DFT results

| Crystal | Space group | System | Theory | Height above the unrelaxed terrace [Å] | Shortest Ge-Cu distance [Å] |
|---|---|---|---|---|---|
| cubic copper (Cu) | Fm-3m, cubic | solute element Ge at the (111)-oriented free surface, Ge adatom at an hcp hollow site on the terrace, unreconstructed vicinal (557) surface, A-type steps, terrace width 12.4 Å, one Ge per 7.6 Å of step length | DFT-PBEsol | 1.79 | 2.36 |